DFT-LDA gives NiV2Se4(010) surface in C2/m (5.0 Å film) a workfunction of 5.24 eV.
r2SCAN meta-GGA gives HfVGe(001) surface in P4/nmm (14.4 Å film) a workfunction of 2.80 eV.
BEEF-vdW gives TiCoAl(100) surface in I4mm (5.6 Å film) a workfunction of 4.01 eV.
vdW-DF3-opt2 predicts that a (100) thin film of BaPdGe3 (about 9 Å thick, with Pt for the outermost Pd) has a workfunction of 4.00 eV.
GGA-PBEsol predicts that a two-dimensional structure of Zr2NbSe6 has a workfunction of 5.10 eV.
GGA-PBEsol gives Si2GeSn(100) surface in P2/m (20.0 Å film, hydrogen-capped) a workfunction of 4.07 eV.
r2SCAN meta-GGA gives a (10-10) film of Ag2CrO2 (about 10 Å thick, with Na for the outermost Ag) a workfunction of 3.06 eV.
r2SCAN-L gives Fr2BiF6(10-10) surface in P-3m1 (11.4 Å film) a workfunction of 4.91 eV.
GGA-PBEsol gives BaRh2Sn(10-10) surface in P63/mmc (3.9 Å film) a workfunction of 2.86 eV.
optB88-vdW gives RuPt2(001) surface in I4/mmm (5.8 Å film) a workfunction of 5.36 eV.
r2SCAN+SOC gives UReB4(010) surface in Cmmm (13.9 Å film) a workfunction of 3.16 eV.
GGA-PBEsol gives LaZn4(110) surface in Cmcm (5.3 Å film) a workfunction of 3.55 eV.